| Formula | Space group | System | Theory | d(Si–N) of the most stretched bond at biaxial strain ε = 0% [Å] | d(Si–N) of the most stretched bond at biaxial strain ε = 0.8% [Å] | d(Si–N) of the most stretched bond at biaxial strain ε = 2% [Å] | d(Si–N) of the most stretched bond at biaxial strain ε = 4% [Å] | d(Si–N) of the most stretched bond at biaxial strain ε = 6% [Å] | d(Si–N) of the most stretched bond at biaxial strain ε = 8% [Å] |
|---|---|---|---|---|---|---|---|---|---|
| Si3N4 | P63/m | β-Si3N4 type, (0001) biaxial tension with equal in-plane strains, zero stress along the plane normal | DFT (r2SCAN) | 1.734 | 1.744 | 1.760 | 1.789 | 1.823 | 1.862 |